B₆As [R3̄m], temperature: 600 K | DFT-r2SCAN | ω at 50% κph accumulation (100 nm grains): 196 cm⁻¹ | ω at 90% κph accumulation (100 nm grains): 449 cm⁻¹
magnesium tin telluride Mg₃SnTe₄ [P2/c], temperature: 300 K | r2SCAN+rVV10 | ω at 50% κph accumulation (100 nm grains): 43 cm⁻¹ | ω at 90% κph accumulation (100 nm grains): 93 cm⁻¹
hafnium tin oxide HfSnO₃ [R3̄], temperature: 600 K | r2SCAN+rVV10 | ω at 50% κph accumulation (100 nm grains): 48 cm⁻¹ | ω at 90% κph accumulation (100 nm grains): 119 cm⁻¹
RbGeIO₆ [P312], temperature: 300 K | DFT-r2SCAN | ω at 50% κph accumulation (100 nm grains): 94 cm⁻¹ | ω at 90% κph accumulation (100 nm grains): 303 cm⁻¹
Al2Se3 [Imm2], at 600 K | r2SCAN+rVV10 | ω at 50% κph accumulation (100 nm grains): 66 cm⁻¹ | ω at 90% κph accumulation (100 nm grains): 128 cm⁻¹
zinc palladium gallium oxide ZnPdGaO₄ [C2/m], temperature: 300 K | DFT-r2SCAN | ω at 50% κph accumulation (100 nm grains): 86 cm⁻¹ | ω at 90% κph accumulation (100 nm grains): 212 cm⁻¹
calcium gallium arsenide CaGa₂As₂ [P6₃/mmc], temperature: 600 K | DFT-r2SCAN | ω at 50% κph accumulation (100 nm grains): 76 cm⁻¹ | ω at 90% κph accumulation (100 nm grains): 158 cm⁻¹
RuP₃O₉ [P1̄], temperature: 300 K | DFT-r2SCAN | ω at 50% κph accumulation (100 nm grains): 82 cm⁻¹ | ω at 90% κph accumulation (100 nm grains): 262 cm⁻¹
sodium gadolinium selenide NaGdSe₂ [R3̄m], temperature: 600 K | r2SCAN+rVV10 | ω at 50% κph accumulation (100 nm grains): 68 cm⁻¹ | ω at 90% κph accumulation (100 nm grains): 132 cm⁻¹
Be₂TeSe [P4̄m2], temperature: 300 K | DFT-r2SCAN | ω at 50% κph accumulation (100 nm grains): 103 cm⁻¹ | ω at 90% κph accumulation (100 nm grains): 158 cm⁻¹
zirconium telluride Zr₅Te₆ [P3̄m1], temperature: 600 K | r2SCAN+rVV10 | ω at 50% κph accumulation (100 nm grains): 46 cm⁻¹ | ω at 90% κph accumulation (100 nm grains): 111 cm⁻¹
Ca3TeO6 [R-3], at 300 K | DFT-r2SCAN | ω at 50% κph accumulation (100 nm grains): 80 cm⁻¹ | ω at 90% κph accumulation (100 nm grains): 280 cm⁻¹